DFT results

| crystal | symmetry | method | cell volume per atom [Å³ per atom] |
|---|---|---|---|
| ZnB2P2S | Cc | r2SCANh | 13.9 |